When EuCmV2O8 (space group I-4m2) is calculated with r2SCAN, the c-axis hole mass m_h,c is 4.6 m₀.
We ran r2SCAN on Mn3VS8 (space group P63mc) and found that its Bader volume averaged over Mn sites is 9.1 Å^3, its Bader volume averaged over V sites is 9.1 Å^3 and its Bader volume averaged over S sites is 22.6 Å^3.
When LiTlPu2Te4 (space group Cm) is calculated with r2SCAN+rVV10, the average partial charge on lithium by Bader partitioning is 0.87 e, the average partial charge on thallium by Bader partitioning is 0.54 e, the average partial charge on plutonium by Bader partitioning is 1.60 e and the average partial charge on tellurium by Bader partitioning is -1.15 e.
We ran r2SCAN on monoclinic calcium ruthenium oxide (Ca3RuO6) (space group P21/c) and found that its shear elastic modulus is 57.5 GPa, its E is 150 GPa, its ν is 0.31, its mass density is 4.17 g/cm^3, its bulk modulus of elasticity is 129 GPa and its elastic anisotropy index Aᵁ is 0.37.
We ran r2SCAN on delta-Al3FeSi2 (space group Pbcn) and found that its elastic stiffness C11 is 259 GPa, its elastic stiffness C12 is 53.5 GPa, its elastic stiffness C13 is 61.7 GPa, its elastic stiffness C22 is 262 GPa, its elastic stiffness C23 is 54.9 GPa and its elastic stiffness C33 is 271 GPa.
We ran r2SCAN+SOC on monoclinic PbHClF2 (space group P21/m) and found that its spin splitting of the valence band is 0.00 meV, its VB spin-splitting coefficient α is 0.00 eV Å, its conduction-electron spin splitting is 0.00 meV and its linear spin-splitting coefficient of the conduction band is 0.00 eV Å.
When TiTa2Mo (space group P4/mmm) is calculated with r2SCAN, the Ti-3d N(E_F) per eV per Ti atom is 1.37, the Ta-5d N(E_F) per eV per Ta atom is 0.86 and the Mo-4d N(E_F) per eV per Mo atom is 0.73.
We ran r2SCAN+rVV10 on orthorhombic rubidium mercury neptunium telluride (RbHgNpTe3) (space group Cmcm) and found that its energy separation between the spin-up and spin-down valence band maxima is 0.87 eV and its opposite-spin CBM relative to the overall CBM is 0.06 eV.